Calculated properties

MgAu2O6 [P-31m] by r2SCAN+rVV10 => formation energy from the elements -0.56 eV/atom
SnNb<sub>3</sub>S<sub>6</sub> [P6<sub>3</sub>22, #182] by DFT-PBE => V/N 21.6 Å³/atom
RbCrCl<sub>3</sub> [C2/m, #12] by r2SCAN+U+rVV10 => V/N 25.9 Å³/atom
VO2F [Cm] by r2SCAN+U+rVV10 => V/N 11.4 Å³/atom